Simulation summary

DFT (r2SCAN) gives tetragonal AgGaSe<sub>4</sub>Zn<sub>2</sub> (space group I-42m, no. 121) (+1.2% uniaxial strain along [110]) an E<sub>strained</sub> − E<sub>unstrained</sub> of 0.708 meV atom⁻¹ and a σ<sub>uniaxial</sub> (tensile > 0) of 0.792 GPa.
hybrid DFT (HSE06) gives tetragonal CuIn<sub>4</sub>Ni (space group P4/mmm, no. 123) a N(E) within ~0.2 eV of E<sub>F</sub> of 0.296 states/eV per atom, a Voigt–Reuss–Hill shear modulus of 38.96 GPa, a Hill-averaged Young's modulus of 99.72 GPa, a C11 of 124.9 GPa, a C12 of 57.94 GPa and a C13 of 46.96 GPa.
r²SCAN+D3(BJ) gives monoclinic GeO<sub>4</sub>Sr<sub>2</sub> (space group P2<sub>1</sub>/c, no. 14) a frequency of the lowest Γ-point optical mode (negative values denote imaginary frequencies) of 65.88 cm^-1, an average high-frequency dielectric constant of 3.232 and a n<sub>∞</sub> (orientational average) of 1.798.
PET-MAD-S 1.6 (machine-learned potential) gives rhombohedral MgSSeZn (space group R3m, no. 160) a formation energy per atom of -1.26 eV atom⁻¹.